Simulation summary

With PET-OMat-S (machine-learned potential), we obtain for a Se(S) center in ZnGaPS (R3m, No. 160) (site fraction 1/7) a substitutional energy of 0.24 eV.
Calculations on O substituting for N (next to 3 Sn) in Sn3Ge3N8 (R3) (1 in 16) with PBEsol yield a substitutional energy of -1.82 eV.
With PBEsol, we obtain for a S(N) center (site 2 of 2) in β-silicon nitride (site fraction 1/16) a substitutional energy of 5.03 eV.
Calculations on a Co(Fe) center in BaFe₂Al₉ (P6/mmm, No. 191) (site fraction 1/4) with PBEsol (remark: doubtful: it includes the strain energy of another functional's geometry) yield a substitutional energy of -0.69 eV.
Calculations on a Cu(Pt) center (next to 4 Ge, 4 Pt and 2 Si) in Pt₂GeSi (Pmc2₁, No. 26) (site fraction 1/16) with PET-OMat-S (machine-learned potential) yield a substitutional energy of 1.24 eV.
With r2SCAN, we obtain for a P(Se) center in a sheet of Sn₂PtS₄Se₂ (site fraction 1/6) (remark: doubtful: it includes the strain energy of another functional's geometry) a substitutional energy of 1.29 eV.
Calculations on an Al(Ge) center (site 1 of 2) in SnZrGe₂Si₂N₈ (Pm, No. 6) (site fraction 1/6) with r²SCAN+D3(BJ) (remark: doubtful: it includes the strain energy of another functional's geometry) yield a substitutional energy of -1.27 eV.
Calculations on a P(Se) center (next to 3 Bi) in Bi₃Sb₃Se₄Te₅ (P1, No. 1) (site fraction 1/8) with r²SCAN+D3(BJ) (remark: doubtful) yield a substitutional energy of 1.48 eV.
Calculations on an In(Cd) center in wurtzite cadmium sulphide (site fraction 1/18) with PBEsol (remark: doubtful: it includes the strain energy of another functional's geometry) yield a substitutional energy of 0.80 eV.
With PET-OMat-S (machine-learned potential), we obtain for a P(Ge) center in zinc-blende SiGe (site fraction 1/16) a substitutional energy of 0.06 eV.
With PBE+D3(BJ), we obtain for an As(S) center (site 3 of 6) in W₂SnS₆ (P3m1, No. 156) (site fraction 1/24) a substitutional energy of 1.75 eV.
With SevenNet-l3i5+D3(BJ) (machine-learned potential), we obtain for Ga substituting for Si (site 1 of 2) in SnGe2Si3N8 (C2) (1 in 6) a substitutional energy of 2.95 eV.
Calculations on a S(Ge) center in Si₂GeSn (P3m1, No. 156) (site fraction 1/9) with PET-OMat-S (machine-learned potential) yield a substitutional energy of 0.12 eV.
Calculations on a Bi(Mo) center (site 2 of 2) in WMo₂ReS₈ (Pmm2, No. 25) (site fraction 1/4) with PBE (remark: doubtful: it includes the strain energy of another functional's geometry) yield a substitutional energy of 6.04 eV.
Calculations on S substituting for Sb in InAlPSb (R3m) (1 in 7) with PBEsol yield a substitutional energy of -1.12 eV.
With PET-OMAD-S (machine-learned potential), we obtain for a Ti(Na) center in NaAg₂ (Fd3̄m, No. 227) (site fraction 1/8) a substitutional energy of 2.13 eV.
Calculations on a Hg(Y) center in YAlN₂ (R3̄m, No. 166) (site fraction 1/7) with r2SCAN yield a substitutional energy of 6.49 eV.
With LDA, we obtain for Al substituting for Zr in Zr2GeSiO8 (P-4m2) (1 in 4) a substitutional energy of 3.77 eV.
With PBEsol+D3(BJ), we obtain for O substituting for N (site 1 of 4) in GaAl3N4 (Pm) (1 in 16) (remark: doubtful: it includes the strain energy of another functional's geometry) a substitutional energy of 0.03 eV.
Calculations on Ag substituting for Zn in Mg3ZnO4 (Cmmm) (1 in 4) with PBE+D3(BJ) (remark: doubtful: it includes the strain energy of another functional's geometry) yield a substitutional energy of 4.02 eV.
Calculations on a Ti(Nb) center in niobium subcarbide (P3̄m1, No. 164) (site fraction 1/18) with PBE yield a substitutional energy of -0.15 eV.
With RPBE, we obtain for Rb substituting for K in cubic K2SiF6 (Fm-3m) (1 in 8) a substitutional energy of 0.02 eV.
Calculations on Br substituting for Se in Cu2ZnSnSe4 (I-42m) (1 in 16) with LDA (remark: doubtful: it includes the strain energy of another functional's geometry) yield a substitutional energy of -0.14 eV.
Calculations on a Sc(Ta) center in TaWS₂Se₂ (P6̄m2, No. 187) (site fraction 1/4) with PET-OMAD-S (machine-learned potential) (remark: doubtful: it includes the strain energy of another functional's geometry) yield a substitutional energy of -0.37 eV.
With MACE-MPA-0 (machine-learned potential), we obtain for a Zr(Ti) center in lithium titanium silicate (P4/nmm, No. 129) (site fraction 1/4) a substitutional energy of -0.26 eV.
With PBE+D3(BJ), we obtain for an I(Br) center in ruthenium(III) bromide (P6₃/mcm, No. 193) (site fraction 1/18) a substitutional energy of 0.18 eV.
Calculations on Ga substituting for Sn in SnGe (R-3m) (1 in 14) with BLYP (remark: doubtful: it includes the strain energy of another functional's geometry) yield a substitutional energy of -0.21 eV.
Calculations on an In(Si) center (site 2 of 3) in Ge₁₁Si₃ (Cm, No. 8) (site fraction 1/9) with PBE (remark: doubtful) yield a substitutional energy of 0.49 eV.
Calculations on a Nb(Ti) center in hafnium titanate (I4̄m2, No. 119) (site fraction 1/5) with r²SCAN+D3(BJ) yield a substitutional energy of 1.50 eV.
With LDA, we obtain for a Ga(Ge) center (site 4 of 4) in GeSi₂ (Cm, No. 8) (site fraction 1/12) (remark: doubtful: it includes the strain energy of another functional's geometry) a substitutional energy of 0.46 eV.
With MACE-MPA-0 (machine-learned potential), we obtain for a Si(Ga) center in InGa₂As₂Sb (Cm, No. 8) (biaxially strained by -1% in the ordered crystal's own (001) plane, 1 out of 10) a substitutional energy of 0.98 eV.
Calculations on a Co(Cu) center in PtCuAl₄ (P4/mmm, No. 123) (site fraction 1/4) with SCAN (remark: doubtful: it includes the strain energy of another functional's geometry) yield a substitutional energy of -0.12 eV.